DFT results

Formula, Symmetry, Theory, Density [g/cm³], Mean distance to the nearest neighbour [Å], Lattice constant a [Å], Lattice constant b [Å], Lattice constant c [Å], Mean distance from Cu to its 2 nearest neighbours [Å]
orthorhombic ZnCuRbSe₂, "Cmme, orthorhombic", HSE, 4.608, 2.584, 6.205, 14.02, 6.171, 2.280